Calculated properties

We ran r2SCAN+rVV10 on an (010)-oriented 180° domain boundary in polar orthorhombic Hf₀.₅Zr₀.₅O₂, space group Pca2_1 (with the tetragonal pattern reversed and the polar layers in register, which is locally Pbca, cations ordered in planes that alternate along c, at -1% biaxial strain across the polar axis) and found that its avg. Hf bond length, mid-domain is 2.135 Å, its avg. Zr bond length, mid-domain is 2.150 Å, its average hafnium bond length at the domain wall is 2.133 Å, its average zirconium bond length at the domain wall is 2.149 Å, its ⟨d(Hf)⟩, saddle point of wall motion is 2.123 Å and its ⟨d(Zr)⟩, saddle point of wall motion is 2.138 Å.